Computed values

| compound | system | functional | remark | Arrhenius activation energy of the reaction from the adsorbed state (250 °C) [eV] | log10 of the rate constant of the reaction from the adsorbed state in s⁻¹ (250 °C) | log10 of the reverse rate constant in s⁻¹ (250 °C) | log10 of the reaction probability per collision (250 °C) |
|---|---|---|---|---|---|---|---|
| amorphous SiO2 with 4.1 OH per nm² | reaction O-H* + HfCl4 → O-HfCl3* + HCl at a full inhibitor layer of (dimethylamino)trimethylsilane (bound by SiMe3(NMe2) + H* → SiC3H9* + C2H7N; 2.8 per nm²), 1.45 nm² cell, gas at 10 Pa | transition-state theory on HSE06-D3(BJ)//r2SCAN+rVV10 | not checked against measurements; one patch of a glass that a learned potential made; the slab has a lower form; with estimated vibrations | 1.32 | -1.1 | 5.8 | -12.2 |